| crystal | method | remark | result |
|---|---|---|---|
| Zr3Sc on ZrO2 | r2SCAN with HSE06 band edges | a learned potential made the glass; doubtful | Schottky barrier to the valence band 4.25 eV |
| A15 Nb3Te(100)/triclinic HfZrO4(001) [baddeleyite (001)] interface | r2SCAN+rVV10 with HSE06 band edges | this method failed a lab check: a barrier's change between two metals on one substrate | Schottky barrier to the conduction band 1.30 eV; Schottky barrier to the valence band 4.07 eV |